- rhombohedral TaLaSrBaO₆ [R3]: MACE-MPA-0 (machine-learned potential) transverse sound velocity vt of the polycrystalline aggregate 2.731 km s⁻¹, Debye temperature from elastic constants 359.9 K
- Pb5S3Se2 [R-3m], -3% uniaxial strain along [0001]: HSE06 calculated band gap Eg 0.52 eV
- orthorhombic Cu₂SiSe₃ [Imm2]: optB88-vdW E_form -0.25 eV per atom
- rhombohedral Al₄NAsSb₂ [R3m]: PET-OMAD-S (machine-learned potential) E_form -0.12 eV per atom
- orthorhombic SnBaLi₂Te₂Se₂ [Fmm2]: PBEsol (remark: doubtful) static dielectric constant 12.1
- tetragonal ordered Sn₀.₈Ge₀.₂Te [I4]: HISS atomic volume 31.4 Å³ per atom
- monoclinic TiCaF₅ [C2/c]: r2SCAN+rVV10 calculated band gap Eg 0.98 eV
- rhombohedral Ga₃Co₄Mn [R3̄m], -1.2% (0001) biaxial strain: PBEsol density of states within about 0.2 eV of the Fermi energy 0.522 states/eV per atom, electron spin polarization in an energy window around EF 52.28 %, largest local magnetic moment (spin contribution) 2.857 Bohr magnetons, elastic strain energy 4.449 meV per atom, average in-plane stress (tensile positive) -5.364 GPa